First-principles data

## Cd2SeTe (space group P-4m2, tetragonal)
bond-order (force field) results
VRH shear modulus G: 18.79 GPa
Hill-averaged Young's modulus: 49.28 GPa
structural energy difference relative to the Pmn21 form: -0.330 meV atom⁻¹
Poisson's ratio (Voigt–Reuss–Hill average): 0.311
longitudinal wave speed c_L in a polycrystal: 3.426 km s⁻¹
aggregate shear-wave velocity V_S: 1.792 km s⁻¹

## TiZnCd2 (space group P4/mmm, tetragonal)
DFT (r2SCAN) results
remark: doubtful: differences from other cells or methods may come from unequal k-meshes, smearings or other settings
VRH shear modulus G: 33.64 GPa
Hill-averaged Young's modulus: 90.01 GPa
single-crystal elastic constant C11: 112.4 GPa
single-crystal elastic constant C12: 97.12 GPa
single-crystal elastic constant C13: 71.48 GPa
single-crystal elastic constant C33: 128.7 GPa

## Sr2AuP (space group R3m, rhombohedral), keeping the Ba2AuP lattice
DFT (PBEsol) results
VRH shear modulus G: 10.80 GPa
Hill-averaged Young's modulus: 26.91 GPa
single-crystal elastic constant C11: 42.37 GPa
single-crystal elastic constant C12: 12.14 GPa
single-crystal elastic constant C13: 5.81 GPa

## Fe4GaAlN2 (space group P-6m2, hexagonal)
PET-OMat-S (machine-learned potential) results
VRH shear modulus G: 59.08 GPa
Hill-averaged Young's modulus: 156.3 GPa
single-crystal elastic constant C11: 203.6 GPa
single-crystal elastic constant C12: 104.3 GPa
single-crystal elastic constant C13: 115.8 GPa
single-crystal elastic constant C33: 256.6 GPa

## CuScOTe (space group P4/nmm, tetragonal)
MACE-MPA-0 (machine-learned potential) results
VRH shear modulus G: 27.17 GPa
Hill-averaged Young's modulus: 72.28 GPa
single-crystal elastic constant C11: 139.7 GPa
single-crystal elastic constant C12: 49.54 GPa
single-crystal elastic constant C13: 46.98 GPa
single-crystal elastic constant C33: 87.72 GPa

## Ni2AgPb (space group Fm-3m)
MACE-MPA-0 (machine-learned potential) results
VRH shear modulus G: 21.60 GPa
Hill-averaged Young's modulus: 60.62 GPa
single-crystal elastic constant C11: 111.8 GPa
single-crystal elastic constant C12: 101.2 GPa
single-crystal elastic constant C44: 49.43 GPa
Poisson's ratio (Voigt–Reuss–Hill average): 0.404

## MnZn3Te2Se2 (space group Cmm2, orthorhombic), keeping the MnNi3Te2Se2 lattice
DFT (PBEsol) results
VRH shear modulus G: 34.44 GPa
Hill-averaged Young's modulus: 90.84 GPa
maximum atom-resolved spin moment: 3.853 Bohr magnetons
Poisson's ratio (Voigt–Reuss–Hill average): 0.319
longitudinal wave speed c_L in a polycrystal: 4.324 km s⁻¹
aggregate shear-wave velocity V_S: 2.230 km s⁻¹

## Co2PtAl4 (space group Imm2, orthorhombic)
MACE-MPA-0 (machine-learned potential) results
VRH shear modulus G: 24.39 GPa
Hill-averaged Young's modulus: 68.70 GPa
Poisson's ratio (Voigt–Reuss–Hill average): 0.408
longitudinal wave speed c_L in a polycrystal: 4.643 km s⁻¹
aggregate shear-wave velocity V_S: 1.826 km s⁻¹
Debye characteristic temperature from elastic data: 257.8 K

## InGaPSb (space group P-4m2, tetragonal)
DFT (PBEsol) results
VRH shear modulus G: 29.25 GPa
Hill-averaged Young's modulus: 75.04 GPa
single-crystal elastic constant C11: 101.2 GPa
single-crystal elastic constant C12: 27.16 GPa
single-crystal elastic constant C13: 43.46 GPa
single-crystal elastic constant C33: 87.44 GPa

## W5TiNi2 (space group P-4m2, tetragonal)
PET-OMat-S (machine-learned potential) results
VRH shear modulus G: 99.95 GPa
Hill-averaged Young's modulus: 264.3 GPa
single-crystal elastic constant C11: 471.6 GPa
single-crystal elastic constant C12: 147.3 GPa
single-crystal elastic constant C13: 134.2 GPa
single-crystal elastic constant C33: 456.5 GPa

## Ag4Au5Pd (space group P2/m, monoclinic)
EAM (force field) results
VRH shear modulus G: 35.06 GPa
Hill-averaged Young's modulus: 97.25 GPa
Poisson's ratio (Voigt–Reuss–Hill average): 0.387
longitudinal wave speed c_L in a polycrystal: 3.531 km s⁻¹
aggregate shear-wave velocity V_S: 1.516 km s⁻¹
Debye characteristic temperature from elastic data: 200.0 K

## Hg3Zn5S6Se2 (space group P3m1)
MACE-MPA-0 (machine-learned potential) results
VRH shear modulus G: 20.51 GPa
Hill-averaged Young's modulus: 54.68 GPa
single-crystal elastic constant C11: 77.67 GPa
single-crystal elastic constant C12: 39.11 GPa
single-crystal elastic constant C13: 37.77 GPa
single-crystal elastic constant C33: 111.2 GPa

## Hf3Co4Al (space group R-3m, rhombohedral), keeping the Hf3Ru4Al lattice
PET-OMat-S (machine-learned potential) results
VRH shear modulus G: 67.04 GPa
Hill-averaged Young's modulus: 168.4 GPa
single-crystal elastic constant C11: 202.3 GPa
single-crystal elastic constant C12: 65.29 GPa
single-crystal elastic constant C13: 75.75 GPa
single-crystal elastic constant C33: 196.7 GPa

## Pd3Co4Ni (space group Pm)
MACE-MPA-0 (machine-learned potential) results
VRH shear modulus G: 75.99 GPa
Hill-averaged Young's modulus: 199.7 GPa
Poisson's ratio (Voigt–Reuss–Hill average): 0.314
longitudinal wave speed c_L in a polycrystal: 5.316 km s⁻¹
aggregate shear-wave velocity V_S: 2.768 km s⁻¹
Debye characteristic temperature from elastic data: 393.8 K

## CaCdMg4Cu4 (space group P-1, triclinic)
PET-OMat-S (machine-learned potential) results
VRH shear modulus G: 21.13 GPa
Hill-averaged Young's modulus: 55.66 GPa
Poisson's ratio (Voigt–Reuss–Hill average): 0.317
longitudinal wave speed c_L in a polycrystal: 4.277 km s⁻¹
aggregate shear-wave velocity V_S: 2.213 km s⁻¹
Debye characteristic temperature from elastic data: 274.5 K

## CoCuO4 (space group I41md), on the lattice of IrCuO4
PET-OMat-S (machine-learned potential) results
VRH shear modulus G: 32.97 GPa
Hill-averaged Young's modulus: 87.62 GPa
single-crystal elastic constant C11: 150.3 GPa
single-crystal elastic constant C12: 23.24 GPa
single-crystal elastic constant C13: 71.09 GPa
single-crystal elastic constant C33: 145.6 GPa

## MgTi2Ga (space group I-4m2, tetragonal)
MACE-MPA-0 (machine-learned potential) results
VRH shear modulus G: 35.16 GPa
Hill-averaged Young's modulus: 93.79 GPa
single-crystal elastic constant C11: 116.7 GPa
single-crystal elastic constant C12: 107.0 GPa
single-crystal elastic constant C13: 60.26 GPa
single-crystal elastic constant C33: 157.8 GPa

## ZrCu2Pb (space group P63/mmc, hexagonal)
MACE-MPA-0 (machine-learned potential) results
VRH shear modulus G: 19.25 GPa
Hill-averaged Young's modulus: 54.41 GPa
single-crystal elastic constant C11: 134.3 GPa
single-crystal elastic constant C12: 123.7 GPa
single-crystal elastic constant C13: 67.64 GPa
single-crystal elastic constant C33: 159.5 GPa

## GeIrSi (space group Pnma, orthorhombic)
PET-OMat-S (machine-learned potential) results
VRH shear modulus G: 45.77 GPa
Hill-averaged Young's modulus: 124.8 GPa
Poisson's ratio (Voigt–Reuss–Hill average): 0.363
longitudinal wave speed c_L in a polycrystal: 4.558 km s⁻¹
aggregate shear-wave velocity V_S: 2.112 km s⁻¹
Debye characteristic temperature from elastic data: 282.2 K

## NiIrPt4Al8 (space group P2/m, monoclinic)
PET-OMat-S (machine-learned potential) results
VRH shear modulus G: 79.26 GPa
Hill-averaged Young's modulus: 203.8 GPa
Poisson's ratio (Voigt–Reuss–Hill average): 0.286
longitudinal wave speed c_L in a polycrystal: 5.223 km s⁻¹
aggregate shear-wave velocity V_S: 2.861 km s⁻¹
Debye characteristic temperature from elastic data: 382.7 K

## CaIn2I4 (space group C2/m)
PET-MAD-S 1.6 (machine-learned potential) results
VRH shear modulus G: 4.57 GPa
Hill-averaged Young's modulus: 11.51 GPa
Poisson's ratio (Voigt–Reuss–Hill average): 0.260
longitudinal wave speed c_L in a polycrystal: 1.787 km s⁻¹
aggregate shear-wave velocity V_S: 1.018 km s⁻¹
Debye characteristic temperature from elastic data: 97.04 K

## HfZr2S6 (space group P-31m), on the lattice of HfTi2S6
MACE-MPA-0+D3(BJ) (machine-learned potential) results
VRH shear modulus G: 20.56 GPa
Hill-averaged Young's modulus: 56.12 GPa
single-crystal elastic constant C11: 194.9 GPa
single-crystal elastic constant C12: 61.19 GPa
single-crystal elastic constant C13: 23.95 GPa
single-crystal elastic constant C33: 83.43 GPa

## CsNa2P (space group R-3m, rhombohedral)
PET-OMat-S (machine-learned potential) results
VRH shear modulus G: 8.16 GPa
Hill-averaged Young's modulus: 20.18 GPa
single-crystal elastic constant C11: 43.64 GPa
single-crystal elastic constant C12: 11.94 GPa
single-crystal elastic constant C13: 0.68 GPa
single-crystal elastic constant C33: 17.26 GPa

## HfAgSi2 (space group P4/nmm)
hybrid DFT (HSE06) results
VRH shear modulus G: 76.02 GPa
Hill-averaged Young's modulus: 190.7 GPa
single-crystal elastic constant C11: 223.6 GPa
single-crystal elastic constant C12: 116.2 GPa
single-crystal elastic constant C13: 80.74 GPa
single-crystal elastic constant C33: 178.7 GPa

## neon (space group Fm-3m, cubic)
rVV10 results
VRH shear modulus G: 1.53 GPa
Hill-averaged Young's modulus: 3.97 GPa
single-crystal elastic constant C11: 4.35 GPa
single-crystal elastic constant C12: 2.73 GPa
single-crystal elastic constant C44: 2.34 GPa

## Ti5C4 (space group I4/m, tetragonal)
GFN1-xTB (tight binding) results
VRH shear modulus G: 105.7 GPa
Hill-averaged Young's modulus: 276.6 GPa
single-crystal elastic constant C11: 384.1 GPa
single-crystal elastic constant C12: 166.7 GPa
single-crystal elastic constant C13: 166.7 GPa
single-crystal elastic constant C33: 394.0 GPa

## TaNi7 (space group Fm-3m, cubic)
MACE-MPA-0 (machine-learned potential) results
VRH shear modulus G: 82.86 GPa
Hill-averaged Young's modulus: 220.0 GPa
single-crystal elastic constant C11: 270.4 GPa
single-crystal elastic constant C12: 184.3 GPa
single-crystal elastic constant C44: 128.2 GPa
Poisson's ratio (Voigt–Reuss–Hill average): 0.328

## Lu2NBi (space group P4/nmm, tetragonal)
DFT (PBEsol) results
remark: doubtful: the cell is unstable against strain in DFT
VRH shear modulus G: 24.99 GPa
Hill-averaged Young's modulus: 68.05 GPa
single-crystal elastic constant C11: 129.9 GPa
single-crystal elastic constant C12: 126.2 GPa
single-crystal elastic constant C13: 26.16 GPa
single-crystal elastic constant C33: 139.4 GPa

## W5Co2Ni5 (space group C2/m, monoclinic)
PET-OMat-S (machine-learned potential) results
VRH shear modulus G: 91.25 GPa
Hill-averaged Young's modulus: 243.3 GPa
Poisson's ratio (Voigt–Reuss–Hill average): 0.333
longitudinal wave speed c_L in a polycrystal: 5.054 km s⁻¹
aggregate shear-wave velocity V_S: 2.530 km s⁻¹
Debye characteristic temperature from elastic data: 360.1 K

## VCo4Ge6 (space group I-42m, tetragonal)
PET-OMat-S (machine-learned potential) results
VRH shear modulus G: 58.27 GPa
Hill-averaged Young's modulus: 153.6 GPa
single-crystal elastic constant C11: 236.4 GPa
single-crystal elastic constant C12: 76.74 GPa
single-crystal elastic constant C13: 99.97 GPa
single-crystal elastic constant C33: 242.5 GPa

## AlInS2 (space group R3m)
DFT (LDA) results
VRH shear modulus G: 38.64 GPa
Hill-averaged Young's modulus: 96.67 GPa
single-crystal elastic constant C11: 120.0 GPa
single-crystal elastic constant C12: 38.50 GPa
single-crystal elastic constant C13: 33.54 GPa
single-crystal elastic constant C33: 131.1 GPa

## Hf4NbC4 (space group I4/m, tetragonal)
PET-MAD-S 1.6 (machine-learned potential) results
VRH shear modulus G: 141.9 GPa
Hill-averaged Young's modulus: 340.6 GPa
single-crystal elastic constant C11: 396.4 GPa
single-crystal elastic constant C12: 90.75 GPa
single-crystal elastic constant C13: 71.34 GPa
single-crystal elastic constant C33: 441.9 GPa